DFT results

## amorphous SiO2 with 4.1 OH groups/nm², surface O atom (bonded to H and Si, and to In of the adsorbate; donating an H bond to O; 0.3 Å below the adsorbate-free surface's top heavy atom) beside intact adsorbed InCl3, surface coverage 0.69 nm⁻²
HSE06 ΔSCF on r2SCAN+rVV10 geometries results
remark: its lab check passed, but had no case like this; one small patch, and a learned potential made the glass; the surface is metastable, as it has a lower form
oxygen 1s ionisation energy referred to the adsorbate-free surface's vacuum level after calibration against a single measured line: 539.06 eV
O 1s binding energy shift relative to the substrate peak: 0.89 eV